At the r²SCAN+rVV10 level, the band of the antisymmetric Si-H stretch of SiH3 bonded to Si (one mode per cell) at the reacting site after the step Si2H6(g) → SiH3* + SiH3* (at neighbouring atoms of two dimers in one row (bare Si and bare Ge)) on Si(001)-(2×1) slab with the remaining surface sites passivated by hydrogen (in-plane cell area of 2.4 nm²) (remark: not checked against measurements; this method's intensities are noisy on Si and Ge, and weak ones by twofold or more; the product may have lower forms) shows a surface-normal component of the infrared intensity per cell of 18 km/mol.